DFT results

Calculations on Zr2Ir2SbAs in Pm with r2SCAN shifted to the HSE06 gap yield a calculated onset above band gap of 0.06 eV, an onset of direct absorption at 10 per μm of 2.40 eV, a direct absorption at 589 nm of 6.8 per μm and an efficiency of an ideal solar cell 0.5 μm thick by direct absorption of 29.9 %. Calculations on TaVRu2Sb2 in Pm with r2SCAN shifted to the HSE06 gap yield a calculated onset above band gap of 0.58 eV, an onset of direct absorption at 10 per μm of 2.02 eV, a direct absorption at 589 nm of 22 per μm and an efficiency of an ideal solar cell 0.5 μm thick by direct absorption of 18.1 %. With r2SCAN shifted to the HSE06 gap, we obtain for orthorhombic lithium ruthenium chloride Li3RuCl8 in C222 a calculated onset above band gap of 0.02 eV, an onset of direct absorption at 10 per μm of 1.31 eV, a direct absorption at 589 nm of 13 per μm and an efficiency of an ideal solar cell 0.5 μm thick by direct absorption of 28.7 %. With r2SCAN+rVV10 shifted to the HSE06 gap, we obtain for C14H9Cl2N3O3S in P-1 a calculated onset above band gap of 0.05 eV, an onset of direct absorption at 10 per μm of 2.96 eV, a direct absorption at 589 nm of 0.00 per μm and an efficiency of an ideal solar cell 0.5 μm thick by direct absorption of 10.3 %. Calculations on orthorhombic barium silver sulfide Ba2Ag8S7 in Pmn21 with r2SCAN shifted to the HSE06 gap yield a calculated onset above band gap of 0.18 eV, an onset of direct absorption at 10 per μm of 2.64 eV, a direct absorption at 589 nm of 0.60 per μm and an efficiency of an ideal solar cell 0.5 μm thick by direct absorption of 17.9 %. With r2SCAN+rVV10 shifted to the HSE06 gap, we obtain for orthorhombic GaPoBr in Pnnm a calculated onset above band gap of 0.04 eV, an onset of direct absorption at 10 per μm of 2.85 eV, a direct absorption at 589 nm of 1.2 per μm and an efficiency of an ideal solar cell 0.5 μm thick by direct absorption of 19.9 %. Calculations on triclinic C30H24N4 in P-1 with r2SCAN+rVV10 shifted to the HSE06 gap yield a calculated onset above band gap of 0.01 eV, an onset of direct absorption at 10 per μm of 2.85 eV, a direct absorption at 589 nm of 0.00 per μm and an efficiency of an ideal solar cell 0.5 μm thick by direct absorption of 6.5 %. With r2SCAN+rVV10 shifted to the HSE06 gap, we obtain for tetradymite Bi2Te2S a calculated onset above band gap of 0.42 eV, an onset of direct absorption at 10 per μm of 1.66 eV, a direct absorption at 589 nm of 32 per μm and an efficiency of an ideal solar cell 0.5 μm thick by direct absorption of 19.7 %. Calculations on TlAgThSe3 in Cmcm with r2SCAN+rVV10 shifted to the HSE06 gap yield a calculated onset above band gap of 0.38 eV, an onset of direct absorption at 10 per μm of 3.00 eV, a direct absorption at 589 nm of 0.00 per μm and an efficiency of an ideal solar cell 0.5 μm thick by direct absorption of 8.1 %. With r2SCAN shifted to the HSE06 gap, we obtain for PbBiPuO6 in P-31c a calculated onset above band gap of 0.06 eV, an onset of direct absorption at 10 per μm of 2.66 eV, a direct absorption at 589 nm of 0.00 per μm and an efficiency of an ideal solar cell 0.5 μm thick by direct absorption of 11.8 %. With r2SCAN+rVV10 shifted to the HSE06 gap, we obtain for Sr2NAt in R-3m a calculated onset above band gap of 0.16 eV, an onset of direct absorption at 10 per μm of 3.22 eV, a direct absorption at 589 nm of 0.00 per μm and an efficiency of an ideal solar cell 0.5 μm thick by direct absorption of 9.8 %. Calculations on orthorhombic cobalt rhodium sulfide Co2RhS4 in Imma with r2SCAN shifted to the HSE06 gap yield a calculated onset above band gap of 0.03 eV, an onset of direct absorption at 10 per μm of 1.61 eV, a direct absorption at 589 nm of 75 per μm and an efficiency of an ideal solar cell 0.5 μm thick by direct absorption of 31.0 %. Calculations on monoclinic Fe4(PO4)3 in Cc with r2SCAN+U shifted to the HSE06 gap yield a calculated onset above band gap of 0.00 eV, an onset of direct absorption at 10 per μm of 3.84 eV, a direct absorption at 589 nm of 0.12 per μm and an efficiency of an ideal solar cell 0.5 μm thick by direct absorption of 16.3 %. Calculations on scheelite ErCrO4 with r2SCAN+U shifted to the HSE06 gap (remark: 4f levels left out) yield a calculated onset above band gap of 0.46 eV, an onset of direct absorption at 10 per μm of 2.67 eV, a direct absorption at 589 nm of 0.00 per μm and an efficiency of an ideal solar cell 0.5 μm thick by direct absorption of 5.8 %. With r2SCAN+rVV10 shifted to the HSE06 gap, we obtain for tetragonal radium lanthanum manganese sulfide RaLa2MnS5 in I4/mcm a calculated onset above band gap of 0.27 eV, an onset of direct absorption at 10 per μm of 3.21 eV, a direct absorption at 589 nm of 0.00 per μm and an efficiency of an ideal solar cell 0.5 μm thick by direct absorption of 11.3 %. Calculations on monoclinic YSb3Se6 in P21/m with r2SCAN+rVV10 shifted to the HSE06 gap yield a calculated onset above band gap of 0.45 eV, an onset of direct absorption at 10 per μm of 1.97 eV, a direct absorption at 589 nm of 13 per μm and an efficiency of an ideal solar cell 0.5 μm thick by direct absorption of 22.7 %.